EAM (force field) run on Mo3WZr2 (R-3m, No. 166) finished: shear modulus (Hill average) = 91.73 GPa, Young's modulus (Hill average) = 241.6 GPa, elastic constant C11 = 337.2 GPa, elastic constant C12 = 157.9 GPa, elastic constant C13 = 161.1 GPa, elastic constant C33 = 347.9 GPa
PBEsol+DMFT run on Mo2Ti2N3 (I4/mmm, No. 139) finished: largest lasting moment of a d shell in the paramagnet = 0.038 μB, largest instantaneous moment of a d shell = 1.720 μB, mass enhancement of the quasiparticles = 1.154
PBEsol run on MoTa5 (P4/mmm, No. 123) (remark: without LO-TO splitting) finished: top optical phonon = 211 cm⁻¹
r²SCAN run on Y3N2 (R-3m, No. 166) finished: energy of formation = -1.53 eV per atom